DFT results

Compound, Symmetry, Functional, Position of the strongest infrared absorption band [cm⁻¹], Integrated IR intensity (strongest peak) [km/mol], Total infrared absorption intensity [km/mol], max. polar LO freq. [cm⁻¹]
Bi2O2Se, I4/mmm, DFT-r2SCAN, 258, 3427, 7281, 513
euclase (BeAlSiO4(OH)), -, DFT-r2SCAN, 914, 771, 6874, 3735
Sr2Mn3O8, "C2/m, monoclinic", r2SCAN+U and HSE06, 386, 1698, 11551, 718
Li2B2S5, Cmcm, DFT-r2SCAN, 871, 1476, 3239, 957